Calculated properties

When (111) cleavage through a layer of substitutional Ir on Al sites in Al in Fm3̄m (Ir areal density 3.63 nm⁻², i.e. 1 per 4 in-plane primitive cells, uncharged cell, interlayer spacing 2.30 Å at the cut) is calculated with r2SCAN+rVV10 on r2SCAN geometries (remark: the same calculation in r2SCAN missed its lab check), the change in relaxed work of separation per Ir atom (bulk-to-surface segregation energy, negative if embrittling) is 0.28 eV and the relative change in relaxed cleavage energy compared with the pristine crystal is 7.3 %.